First-principles data

When gaseous RuCpH(CO)⁺ (doublet, cation of: carbonyl(cyclopentadienyl)hydridoruthenium) is calculated with ωB97X-D3(BJ), the Hirshfeld spin population on the terminal H atom bonded to the central Ru is 0.04 and the Hirshfeld spin on the bound CO is 0.04.